Simulation summary

kappa-carbide Fe3AlC | AM05 | volume 10.1 Å^3/atom
Mg2Zn [C2/m] | PBEsol | volume 19.2 Å^3/atom